{"compound": "Si-site vacancy close to the SiO2/4H-SiC interface, model 3 with SiO2 on both polar faces", "system": "depth 5.8 Å in 4H-SiC from interface 1, Si-face (0001) 4H-SiC/SiO2, 4-fold C-coordinated site", "method": "HSE06", "remark": "one site in one model; the defect moves or rebonds away from this site; this method missed its lab check", "isotropic C-13 hyperfine coupling of the atom with the most spin (charge state 0) [MHz]": 61.9}